Calculated properties

The band of the bend of OH bonded to Si (mixed with the symmetric Si-O stretch of OH bonded to Si; the 6th highest in wavenumber of 6 such; one mode per cell) at the reacting site before the step Si-O-H* + HfCl4 → Si-O-HfCl3* + HCl (earlier: SiCl4 binds at O-H and loses Cl as HCl, then H2O replaces the grafted group's Cl with OH, releasing HCl (three times)) on hydroxylated (101) face of α-cristobalite SiO2 with 4.9 OH nm⁻² present as single silanols (supercell cross-section 1.6 nm²) was studied in r²SCAN+rVV10, where its weight of the assigned motion in the band equals 48 %.